Simulation summary

compound, symmetry, case, functional, remark, result
L21 NbRu2Al, -, "Bi substituting for Al, 1 in 8", r²SCAN, -, substitution energy 4.2 eV
ordered Sr0.25Ca0.75Cu, P3m1, -, r²SCAN, -, lattice constant a 4.163 Å; lattice constant c 14.80 Å
In2SnTe, I-42d, "phosphorus atom occupying a tin lattice site (PSn), 1 in 8", HSE, doubtful: it includes the strain energy of another functional's geometry, substitution energy 0.2 eV
Co2V2O7(010) surface, C2/m, 12.7 Å film, r2SCAN+rVV10, -, surface energy 0.8 J/m2
HfIrGe, P6_3mc, -, optB88-vdW, -, density of states within about 0.2 eV of the Fermi level 0.616 states/eV per atom
Ca2NBr, R-3m, -, r²SCAN, -, formation energy -1.7 eV/atom
La4Y4Sc(100) surface, I4/mmm, 10.6 Å film, GGA-PBEsol, -, calculated band gap 0.0 eV
ZrWTi3C5, R3m, "lutetium atom occupying a zirconium lattice site (LuZr), 1 in 4", r²SCAN, -, density of states within about 0.4 eV of the Fermi level 0.228 states/eV per atom
La3AgAl3Ge2, P31m, "neutral Al interstitial, 27-atom cell", r²SCAN, -, density of states within about 0.4 eV of the Fermi level 0.452 states/eV per atom
LiTcF6, Fm-3m, "neutral missing lithium atom (VLi), 32-atom cell", r2SCAN-L, -, density of states within about 0.4 eV of the Fermi level 1.009 states/eV per atom
ordered In0.8Ga0.2Te0.8Se0.2, Imm2, "neutral missing tellurium atom (VTe) (site 1 of 4), 30-atom cell", mBEEF, -, density of states within about 0.4 eV of the Fermi level 0.379 states/eV per atom
CuCrS2, R3m, "(11-20) surface, 3.5 Å film", GGA-PBEsol, -, net magnetic moment 0.8 μB/atom
InSb2S4F, -, "arsenic atom occupying an antimony lattice site (AsSb) (5-fold site) in a sheet, 1 in 8", HISS, -, calculated widest gap near the Fermi level 2.921 eV; calculated gap between filled and empty levels 2.921 eV
Al2O3, P6_3/mmc, "neutral missing aluminum atom (VAl) (5-fold site), 40-atom cell, Al-rich", LDA, doubtful: it includes the strain energy of another functional's geometry, formation energy 12.6 eV
AgIBr2, C2/m, -, r²SCAN, -, lattice constant a 7.540 Å; lattice constant b 4.222 Å; lattice constant c 8.024 Å
Sr4ZnIn, P4/mmm, "neutral boron interstitial (B_i), 24-atom cell", r2SCAN+D3(BJ)-ATM+SOC, -, density of states within about 0.4 eV of the Fermi level 0.748 states/eV per atom
GaAl2Te3, C2/m, "2D form, 2 layers", TASK, -, electron affinity 2.7 eV
BaYAgSe3(110) surface, Cmcm, 8.1 Å film, GGA-PBEsol, -, electron affinity 3.0 eV
AgNCO, P2_1/m, "2D form, 2 layers", rVV10, -, mean electron effective mass 1.35 m_e
PdSe, P42/m, -, OFR2, doubtful: it includes the strain energy of another functional's geometry, formation energy -0.4 eV/atom
CaLaCuTe3(110) surface, P2_1/m, 7.7 Å film, HSE, -, electron affinity 3.0 eV
CaPtSn, P31m, "neutral carbon interstitial (C_i), 27-atom cell, from the pure elements", GGA-PBEsol, -, formation energy 2.4 eV
Mn3Fe5, R-3m, -, v2-sregTM, not the ground state; doubtful, density of states within about 0.4 eV of the Fermi level 1.579 states/eV per atom
Ti4TaRu, C2/m, "zirconium atom occupying a titanium lattice site (ZrTi) (next to 1 Ru), 1 in 24", HSE, -, density of states within about 0.4 eV of the Fermi level 0.701 states/eV per atom
Hf2ZrS2Se4, C2/m, -, r2SCAN+D3(BJ), doubtful, mean electron effective mass 0.53 m_e
LaNi3Zn2, Cmcm, -, MACE-MPA-0 (machine-learned potential), -, shear modulus (Hill average) 33.47 GPa; Young's modulus (Hill average) 87.73 GPa; Poisson's ratio (Hill average) 0.311; longitudinal speed of sound in a polycrystal 4.056 km/s; transverse speed of sound in a polycrystal 2.126 km/s; elastic Debye temperature 277.2 K
CmCl3(10-10) surface, P6_3/m, 6.4 Å film, GGA-PBEsol, -, surface energy 0.1 J/m2
HfNb11, Cmmm, "(010) surface, 20.9 Å film", r²SCAN, -, surface energy 2.2 J/m2
TaNb11, -, "film, in (001) orientation,, about 15 Å thick, with Ti for the outermost Nb", HSEsol, -, work function 3.4 eV
CaVAs2O8(100) surface, C2/m, 8.0 Å film, HSEsol, -, calculated band gap 1.8 eV
V2Ti2O7, P-1, -, HSE, -, lattice constant a 5.072 Å; lattice constant b 5.232 Å; lattice constant c 5.311 Å; density 3.874 g/cm³; mean distance to the nearest neighbour 1.806 Å; shortest distance between two atoms 1.759 Å
RuPt5(110) surface, P4/mmm, 7.7 Å film, r2SCAN+SOC, -, density of states within about 0.2 eV of the Fermi level 1.336 states/eV per atom